Calculated properties

* Ni2Al3 (P-3m1), randomly placed Al vacancies, 12.0 per 100 lattice sites, or 20% of the Al sites: DFT-PBEsol (remark: the lattice partly rebuilt itself on relaxing; a cell changed shape, which a film might not allow) shortest Ni–Ni distance 2.34 angstrom, smallest separation between any nickel atom and its nearest aluminum neighbour 2.28 angstrom, shortest Al–Al distance 2.51 angstrom
* NiSi2 (Fm-3m, No. 225), randomly distributed Ni vacancies, c = 2.9/100 per lattice site, or 9% relative to Ni sites only: DFT-PBEsol shortest Ni–Ni distance 3.69 angstrom, smallest separation between any nickel atom and its nearest silicon neighbour 2.30 angstrom, shortest Si–Si distance 2.40 angstrom